Calculated properties

compound	case	method	remark	result
rock-salt MgO	Al_Mg–V_O, charge +1, atom: Al with 5 O at 1.94 to 1.98 Å, part of the defect	PBEsol ΔSCF on r²SCAN geometries	such values missed their lab check, which had only other elements	Al 2p BE shift referenced to the aluminum-on-magnesium defect with charge +1 -0.55 eV
Al2O3 on 4H-SiC(0001)	Al atom (bonded to 2 O at 1.77 to 1.79 Å, 1 C at 1.97 Å and 1 Al at 2.59 Å; 2.0 Å from the defect's centre; 1.1 Å into the amorphous Al2O3 from the interface at the C face (000-1) of 4H-SiC) at an O vacancy (charge -1; spin moment 1 μB; 1.8 Å into the amorphous Al2O3 from the interface at the C face (000-1) of 4H-SiC) in a stack	r²SCAN ΔSCF on HSE06 geometries	atoms' shifts narrowly missed their lab check; one small model of the interface; the mean of any spin-split line; the frozen core made Al's shifts 12% off in test molecules	Al 2p chemical shift from the average binding energy in the bulk-like region of the amorphous Al2O3 in the absence of the defect -2.10 eV
amorphous Al2O3 on amorphous InGaZn4O7	Al atom (bonded to 4 O at 1.79 to 1.96 Å and 1 S at 2.29 Å; bonded to the added S; 2.2 Å into the amorphous Al2O3 from the interface) at an O vacancy with added S (charge 0; 0.1 Å into the amorphous Al2O3 from the interface) in a stack	PBEsol ΔSCF on HSE06 geometries	atoms' shifts narrowly missed their lab check; one small model of the interface; includes a wider rearrangement of the stack; the frozen core made Al's shifts 12% off in test molecules	Al 2p core-level shift (CLS) referenced to the same atom in the defect-free cell -0.34 eV; initial-state Al 2p binding energy shift relative to the same atom in the defect-free structure -0.14 eV; screening part of the defect-induced Al 2p core-level shift (same atom, with vs. without the defect) -0.20 eV